{"formula": "NbMoS2Se2", "sg": "P-6m2, no. 187", "case": "neutral Se vacancy (V_{Se}), 24-atom supercell", "xc": "optB88-vdW", "remark": "doubtful", "electronic DOS in a window of about ±0.4 eV centered on the Fermi energy [states/eV per atom]": 0.473}
{"formula": "Ba5Al5Pb", "sg": "P-6m2, no. 187", "xc": "PBEsol", "electronic DOS in a window of about ±0.4 eV centered on the Fermi energy [states/eV per atom]": 0.510}